Q: What does r2SCAN+rVV10 give for a wurtzite-phase AlN (0001) layer between two grounded Ru (0001) contacts (8 cation planes thick, hcp Ru strained to fit the film, abrupt single-domain model, with 1/3 N added for each outermost cation at its top interface, polarized away from the top interface, at the interface that the polarization points away from) (remark: not checked against measurements)?
A: The areal density of N-N bonds is 4.0 per nm², the shortest length of N-N bonds is 1.41 Å and the mean length of N-N bonds is 1.41 Å.